First-principles data

atomic H adsorbed on Rh(211) precovered with 1.7 acac per nm², 1.78 nm² cell, acac: acetylacetonate | RPBE//rev-vdW-DF2 (remark: the same calculation in rev-vdW-DF2 missed its lab check on clean surfaces; the clean surface's cell may differ in width) | ΔE_ads relative to the clean surface (positive = weaker adsorption) 0.00 eV
bare amorphous HfO2, ligand transfer O* + BBr3 → O-BBr2* + Br*, which hands Br to a top Hf atom (originally bonded to 5 O), 1.19 nm² cell | RPBE//r²SCAN+rVV10 (remark: not checked against measurements; one patch of a glass that a learned potential made) | E_ads before reaction (negative = bound) -0.80 eV | reaction energy relative to the separated reactants -2.03 eV
InGaZnO4 in the amorphous phase, O atom (bonded to 1 In, 1 Ga and 1 Zn; 3.31 Å from the defect) at an O vacancy holding one H (charge -1; as H on metal; the missing O was bonded to 2 In and 2 Zn; nearest metals Zn at 1.8 Å, Zn at 2.0 Å, In at 2.1 Å, In at 2.6 Å and Zn at 3.8 Å) | HSE06 on r²SCAN geometries (remark: such values missed their lab check; a learned potential made the glass; it may ionize in a larger cell; metals trap two of the electrons, and in HSE06 such forms are almost never as stable as charge +1) | ¹⁷O quadrupolar coupling constant C_Q 5.18 MHz
alpha-Al2O3 (R-3c), Si on Al's site next to Si on Al's site, charge +1, spin 1/2, about C1 symmetry, nucleus: Si with 6 O at 1.70 to 1.89 Å, part of the defect, 3.77 Å from the atom with the most spin | r²SCAN on HSE06 geometries (remark: this charge is never the stable one; the isotropic part lacks core polarization) | Fermi-contact hyperfine coupling a for silicon-29 -32.7 MHz | ²⁹Si anisotropic hyperfine parameter b (with A∥ = a + 2b) -1.23 MHz
sinoite (Si2N2O), B_Si-Al_Si complex, charge +1, spin 3/2, about C1 symmetry, nucleus: O with 2 Si at 1.60 to 1.64 Å, 4.62 Å from the atom with the most spin | r²SCAN on HSE06 geometries (remark: in a test radical the isotropic part was over 25% off the all-electron value) | isotropic hyperfine interaction with the oxygen-17 nucleus -3.92 MHz | ¹⁷O anisotropic hfi parameter (A∥ − a)/2 -2.03 MHz
hydroxylated α-cristobalite SiO2(101) (single silanols, 4.9 OH/nm²), band of the skeletal bend at C bonded to O and Ru (mixed with the skeletal bend at Ru bonded to seven C and O; skeletal bend at CH bonded to two C and Ru; the highest in wavenumber of 3 such; 2 modes per cell) at the reacting site after the step O-H* + RuCpEt(CO)2 → O-Ru(C5H5)(CO)2* + C2H6, 1.6 nm² cell | r²SCAN+rVV10 (remark: not checked against measurements; the product may have lower forms) | IR intensity per cell from the dynamic dipole normal to the surface 20 km/mol
one Ne atom on free-standing monolayer 1H-WS2 with a vacancy of one W and three of its S neighbours (cut from the upper face) | transition-state theory on rev-vdW-DF2 on r²SCAN+rVV10 geometries (remark: not checked against measurements; the defect has reconstructed, with an atom moved to another site; rough, by a factor of ten or more; no tunnelling) | common logarithm of the passage rate in s⁻¹ through one opening from gas at 1 bar and 25 °C -37.7 | common logarithm of the passage rate in s⁻¹ through one opening from gas at 1 bar and 400 °C -13.2
wurtzite GaN (P63mc), F on N's site next to Ge on Ga's site, net spin 1 μB at charge +2 and 0 μB at charge +1 | HISS + one-dimensional multiphonon theory with HSE06 coupling (remark: one charge is never the lowest (negative U); the pair isn't bound at some charges; from an extrapolated curve; such values missed their lab check badly, and real capture can be far faster) | direct NMP electron capture cross section, 300 K, charge state +2 9.4e-16 cm²
SiH4(ads) → SiH3(ads) + H(ads) on Ni-terminated δ-Ni2Si(100) (axes b < a < c), Cl-precovered at 5.7 nm⁻², 1.05 nm² cell | harmonic transition-state theory on optB88-vdW//rev-vdW-DF2 (remark: the same calculation in rev-vdW-DF2 missed its lab check on clean surfaces' barriers) | log₁₀ of the forward rate constant k_f (s⁻¹) at 200 °C 8.8 | log₁₀ of the forward rate constant k_f (s⁻¹) at 300 °C 9.6 | log₁₀ of the forward rate constant k_f (s⁻¹) at 400 °C 10.1 | lg(k_rev/s⁻¹) at 300 °C, site-normalised, unit coverages 8.3 | log10 of the unblocked reaction probability per gas-surface encounter at 300 °C (no blocking by the layer) 0.0
amorphous In-Ga-O with In:Ga = 1:1, In atom (bonded to 4 O; to 5 O without the defect; 2.69 Å from the defect) at an O vacancy holding two H (charge +2; as one H on metal and a hydroxyl; the missing O was bonded to 3 In and 1 Ga; nearest metals In at 2.0 Å, In at 2.2 Å, Ga at 2.4 Å, In at 2.8 Å and In at 3.8 Å) | LAK on r²SCAN geometries (remark: such values missed their lab check, which had only other elements; a learned potential made the glass) | ¹¹⁵In nuclear quadrupole coupling constant (C_Q) 311 MHz
amorphous In-Ga-Zn oxide (In:Ga:Zn = 3:2:1), In atom (bonded to 5 O at 2.01 to 2.35 Å), defect-free, quenched sample 8 | LAK on r²SCAN geometries (remark: such values missed their lab check, which had only other elements; a learned potential made the glass) | ¹¹⁵In nuclear quadrupole coupling constant (C_Q) -298 MHz
an antiparallel bilayer of WGe2N4 in AbBcBbA BaAcAaB stacking, sites lettered from the bottom, anions in capitals | r²SCAN+rVV10 | vdW gap d_vdW (atomic plane to atomic plane) 2.761 Å | ω_shear (rigid layers) 20.5 cm-1 | layer-breathing phonon frequency with the layers treated as rigid 28.4 cm-1